First-principles data

monoclinic Pt4Zn3Ga3 (P2/m); DFT-LDA; density of states within about 0.2 eV of the Fermi level: 0.373 states/eV per atom
hexagonal Sc2MnSiN4 (P-6m2); DFT-LDA; density of states within about 0.2 eV of the Fermi level: 0.203 states/eV per atom; spin polarisation near the Fermi level: -39.41 %; largest spin moment on one atom: 4.095 μB
cubic CaFCl (F-43m), constrained to the PbFCl lattice; HSE06@PBE; computed smallest direct gap: 7.605 eV
MnNi2V2O8 (Cmce); r2SCAN meta-GGA; largest spin moment on one atom: 4.420 μB